DFT results

Compound, System, Theory, Remark, Thermochemical onset at 0 K [eV]
gas-phase dissociative electron attachment e⁻ + Ta(NtBu)(NMe2)2 → Ta(NMe2)2⁻ + NtBu, -, r²SCAN-D4//ωB97X-D3(BJ), not checked against measurements, 5.85
gas-phase dissociative ionization e⁻ + InCl2(SMe) → InCl2 + SMe⁺ + 2 e⁻, -, ωB97M-V//ωB97X-D3(BJ), not checked against measurements, 11.99
gas-phase ion-pair formation e⁻ + GaF3(py) → GaF2(py)⁺ + F⁻ + e⁻, py: pyridine, B2GP-PLYP-D3(BJ)//ωB97X-D3(BJ), not checked against measurements, 8.68
gas-phase dissociative electron attachment e⁻ + Si(allyl)F3 → SiF3 + allyl⁻, -, CCSD(T)//ωB97X-D3(BJ), not checked against measurements, 3.17
gas-phase dissociative electron attachment e⁻ + PGMEA → CH3OCH2CHCH3 + OAc⁻, parent molecule: 1-methoxy-2-propyl acetate, B2GP-PLYP-D3(BJ)//ωB97X-D3(BJ), not checked against measurements, 0.57
gas-phase ion-pair formation e⁻ + ZnCl2(thf) → ZnCl2⁻ + THF⁺ + e⁻, thf: tetrahydrofuran, ωB97M-V//ωB97X-D3(BJ), not checked against measurements, 8.92
dissociative attachment process e + Al(SiCl₃)Cl₂ → Cl⁻ + Al(SiCl₃)Cl in the gas phase, -, B2GP-PLYP-D3(BJ)//ωB97X-D3(BJ), not checked against measurements, 1.36
the gas-phase dissociative ionization e⁻ + RuH2(PF3)2 → RuH2(PF3) + PF3⁺ + 2 e⁻, -, B2GP-PLYP-D3(BJ)//ωB97X-D3(BJ), not checked against measurements, 13.02
gas-phase dissociative ionization e⁻ + GeCl4(PMe3) → GeCl4⁺ + PMe3 + 2 e⁻, -, r²SCAN-D4//ωB97X-D3(BJ), not checked against measurements, 11.56
gas-phase DI channel e⁻ + WF₅ → 2e⁻ + WF₄⁺ + F, -, CCSD(T)//ωB97X-D3(BJ), not checked against measurements, 13.64
gas-phase ion-pair formation e⁻ + ScCl3(OMe2) → ScCl2(OMe2)⁺ + Cl⁻ + e⁻, -, PBE0-D3(BJ)//ωB97X-D3(BJ), not checked against measurements, 7.64
the gas-phase ion-pair formation e⁻ + CdMe → Cd⁺ + CH3⁻ + e⁻, -, PBE0-D3(BJ)//ωB97X-D3(BJ), not checked against measurements, 9.30
gas-phase negative ion formation via e⁻ + GaCl(OH)₂ → Ga(OH)₂⁻ + Cl, -, CCSD(T)//ωB97X-D3(BJ), not checked against measurements, 2.22
the gas-phase ion-pair formation e⁻ + HfMe(NMe2)2 → HfMe(NMe2)⁺ + NMe2⁻ + e⁻, -, PBE0-D3(BJ)//ωB97X-D3(BJ), not checked against measurements, 9.43
the gas-phase dissociative electron attachment e⁻ + CH3Cl → CH3⁻ + Cl, -, CCSD(T)//ωB97X-D3(BJ), not checked against measurements, 3.44
the gas-phase dissociative electron attachment e⁻ + HCOOMe → CH3OCO⁻ + H, parent molecule: methyl formate, B2GP-PLYP-D3(BJ)//ωB97X-D3(BJ), not checked against measurements, 2.91
ion-pair dissociation of gaseous MoBr into Mo⁺ and Br⁻ by electron impact, -, B2GP-PLYP-D3(BJ)//ωB97X-D3(BJ), not checked against measurements, 7.05
the gas-phase dissociative ionization e⁻ + AlMe → Al⁺ + CH3 + 2 e⁻, -, PBE0-D3(BJ)//ωB97X-D3(BJ), not checked against measurements, 9.02
the gas-phase dissociative ionization e⁻ + ZnEt(NHtBu) → ZnEt⁺ + NHtBu + 2 e⁻, -, B2GP-PLYP-D3(BJ)//ωB97X-D3(BJ), not checked against measurements, 10.26
the gas-phase ion-pair formation e⁻ + SbO2F → SbOF⁺ + O⁻ + e⁻, -, r²SCAN-D4//ωB97X-D3(BJ), not checked against measurements, 11.02
the gas-phase dissociative ionization e⁻ + NbOCl → NbO⁺ + Cl + 2 e⁻, -, B2GP-PLYP-D3(BJ)//ωB97X-D3(BJ), not checked against measurements, 11.62
gas-phase dissociative ionization e⁻ + CoCl(tmeda) → CoCl⁺ + tmeda + 2 e⁻, tmeda: tetramethylethylenediamine, ωB97M-V//ωB97X-D3(BJ), not checked against measurements, 10.88
gas-phase DI channel e⁻ + GeCl₂(NH₂)₂ → 2e⁻ + GeCl(NH₂)₂⁺ + Cl, -, B2GP-PLYP-D3(BJ)//ωB97X-D3(BJ), not checked against measurements, 10.88
gas-phase dissociative electron attachment e⁻ + W(CO)5(CNMe) → W(CO)5⁻ + CNMe, CNMe: methyl isocyanide, PBE0-D3(BJ)//ωB97X-D3(BJ), not checked against measurements, 0.01
gas-phase dissociative ionization e⁻ + CrCp2 → CrCp⁺ + Cp + 2 e⁻, -, PBE0-D3(BJ)//ωB97X-D3(BJ), not checked against measurements, 9.96
electron-induced loss of a singly charged chlorine cation from gas-phase YCl₃ leaving neutral YCl₂ and 2 free electrons, -, PBE0-D3(BJ)//ωB97X-D3(BJ), not checked against measurements, 18.21
gas-phase dissociative electron attachment e⁻ + GaMe2I → GaMeI + CH3⁻, -, PBE0-D3(BJ)//ωB97X-D3(BJ), not checked against measurements, 3.10
the gas-phase dissociative electron attachment e⁻ + CuCl(OH) → Cu(OH)⁻ + Cl, -, PBE0-D3(BJ)//ωB97X-D3(BJ), not checked against measurements; the double hybrid and the other functionals disagree, 2.27
the gas-phase dissociative ionization e⁻ + RhCp(CO)2 → RhCp(CO)⁺ + CO + 2 e⁻, -, B2GP-PLYP-D3(BJ)//ωB97X-D3(BJ), not checked against measurements, 9.42
gas-phase dissociative ionization e⁻ + SH(NEt2) → S(NEt2) + H⁺ + 2 e⁻, -, r²SCAN-D4//ωB97X-D3(BJ), not checked against measurements, 16.35
gas-phase dissociative ionization e⁻ + MoO(OEt) → MoO + OEt⁺ (rearranged) + 2 e⁻, -, r²SCAN-D4//ωB97X-D3(BJ), not checked against measurements, 10.80
dissociative electron attachment to gas-phase AsO producing As⁻ and O, -, B2GP-PLYP-D3(BJ)//ωB97X-D3(BJ), not checked against measurements, 4.20